Computed values

1. triclinic K2Fe(SO4)2·2H2O (space group P-1): r²SCAN+U gap slope with pressure -15.5 meV/GPa, theoretical gap slope with log volume 0.57 eV, theoretical least direct gap slope with log volume 0.53 eV, log moment slope with log volume 0.00, hydrostatic bulk modulus 36.7 GPa
2. cubic Fr2AgAlF6 (space group Fm-3m): r²SCAN gap slope with pressure 19.0 meV/GPa, theoretical gap slope with log volume -0.96 eV, theoretical least direct gap slope with log volume -0.96 eV, hydrostatic bulk modulus 50.4 GPa
3. triclinic C7H7KO6S (space group P-1): r²SCAN+rVV10 gap slope with pressure -30.6 meV/GPa, theoretical gap slope with log volume 0.51 eV, theoretical least direct gap slope with log volume 0.51 eV, hydrostatic bulk modulus 16.7 GPa
4. triclinic Cs3Mn3V4O16 (space group P-1): r²SCAN+U gap slope with pressure -30.4 meV/GPa, theoretical gap slope with log volume 1.05 eV, theoretical least direct gap slope with log volume 1.04 eV, log moment slope with log volume 0.07, hydrostatic bulk modulus 34.4 GPa
5. orthorhombic Sr3As2O (space group Pbam): r²SCAN+rVV10 gap slope with pressure -26.7 meV/GPa, theoretical gap slope with log volume 1.24 eV, hydrostatic bulk modulus 46.5 GPa
6. Ba3InSe4Cl (space group I4/mcm): r²SCAN+rVV10 gap slope with pressure -18.8 meV/GPa, theoretical gap slope with log volume 0.72 eV, theoretical least direct gap slope with log volume -0.70 eV, hydrostatic bulk modulus 38.3 GPa
7. rhombohedral Ca3La4O9 (space group R3): r²SCAN gap slope with pressure 32.3 meV/GPa, theoretical gap slope with log volume -3.12 eV, theoretical least direct gap slope with log volume -3.12 eV, hydrostatic bulk modulus 96.6 GPa
8. NdZnSbO (space group P4/nmm): r²SCAN (remark: 4f levels left out) gap slope with pressure 0.2 meV/GPa, theoretical gap slope with log volume -0.01 eV, theoretical least direct gap slope with log volume 0.09 eV, hydrostatic bulk modulus 67.9 GPa
9. monoclinic yttrium sesquichloride (Y2Cl3) (space group C2/m): r²SCAN+rVV10 gap slope with pressure -26.4 meV/GPa, theoretical gap slope with log volume 0.91 eV, theoretical least direct gap slope with log volume 0.41 eV, hydrostatic bulk modulus 34.5 GPa
10. monoclinic K2TlGdI6 (space group C2): r²SCAN+rVV10 gap slope with pressure -70.8 meV/GPa, theoretical gap slope with log volume 0.62 eV, theoretical least direct gap slope with log volume 0.78 eV, log moment slope with log volume 0.00, hydrostatic bulk modulus 8.7 GPa
11. monoclinic C12H8CdN4O2 (space group P21/c): r²SCAN+rVV10 gap slope with pressure -100 meV/GPa, theoretical gap slope with log volume 0.80 eV, theoretical least direct gap slope with log volume 0.90 eV, hydrostatic bulk modulus 8.0 GPa
12. monoclinic stannous fluoroborate (Sn(BF4)2) (space group C2/m): r²SCAN+rVV10 gap slope with pressure -27.0 meV/GPa, theoretical gap slope with log volume 1.13 eV, theoretical least direct gap slope with log volume 0.56 eV, hydrostatic bulk modulus 41.8 GPa
13. monoclinic Cd2ZrF8·6H2O (space group C2/c): r²SCAN+rVV10 gap slope with pressure -1.3 meV/GPa, theoretical gap slope with log volume 0.06 eV, theoretical least direct gap slope with log volume -0.13 eV, hydrostatic bulk modulus 50.2 GPa
14. triclinic C2H3KN8O2 (space group P-1): r²SCAN+rVV10 gap slope with pressure -9.9 meV/GPa, theoretical gap slope with log volume 0.22 eV, theoretical least direct gap slope with log volume 0.22 eV, hydrostatic bulk modulus 21.8 GPa
15. monoclinic YAgSn2Se4 (space group P2/m): r²SCAN+rVV10 gap slope with pressure -23.7 meV/GPa, theoretical gap slope with log volume 1.46 eV, hydrostatic bulk modulus 61.7 GPa
16. monoclinic YAgSeS (space group P21): r²SCAN gap slope with pressure -11.0 meV/GPa, theoretical gap slope with log volume 0.71 eV, theoretical least direct gap slope with log volume 0.71 eV, hydrostatic bulk modulus 64.4 GPa
17. triclinic C28H26Cu2N6S4 (space group P-1): r²SCAN+rVV10 gap slope with pressure 191 meV/GPa, theoretical gap slope with log volume -2.70 eV, theoretical least direct gap slope with log volume -2.89 eV, hydrostatic bulk modulus 14.1 GPa
18. triclinic SrMo3(BO3)4 (space group P1): r²SCAN+U gap slope with pressure -3.2 meV/GPa, theoretical gap slope with log volume 0.48 eV, theoretical least direct gap slope with log volume 0.45 eV, log moment slope with log volume 0.21, hydrostatic bulk modulus 149 GPa
19. tetragonal ZrTi2Pd4Sb4 (space group I-42m): r²SCAN gap slope with pressure 6.6 meV/GPa, theoretical gap slope with log volume -0.76 eV, theoretical least direct gap slope with log volume -0.95 eV, hydrostatic bulk modulus 114 GPa
20. HfTiFe2Ir2Ga2 (space group P-4m2): r²SCAN gap slope with pressure 1.2 meV/GPa, theoretical gap slope with log volume -0.27 eV, theoretical least direct gap slope with log volume -0.29 eV, hydrostatic bulk modulus 224 GPa
21. monoclinic CuCo2F9 (space group C2): r²SCAN+U gap slope with pressure 18.8 meV/GPa, theoretical gap slope with log volume -1.93 eV, log moment slope with log volume 0.09, hydrostatic bulk modulus 103 GPa
22. orthorhombic BaLaAuSe2S (space group Cmcm): r²SCAN+rVV10 gap slope with pressure -28.3 meV/GPa, theoretical gap slope with log volume 1.49 eV, theoretical least direct gap slope with log volume -1.18 eV, hydrostatic bulk modulus 52.8 GPa
23. monoclinic C6H9NO5S (space group P21): r²SCAN+rVV10 gap slope with pressure -74.0 meV/GPa, theoretical gap slope with log volume 1.46 eV, theoretical least direct gap slope with log volume 1.71 eV, hydrostatic bulk modulus 19.7 GPa
24. Sr2PdMoO6 (space group C2/m): r²SCAN gap slope with pressure 6.1 meV/GPa, theoretical gap slope with log volume -0.72 eV, theoretical least direct gap slope with log volume -1.40 eV, hydrostatic bulk modulus 117 GPa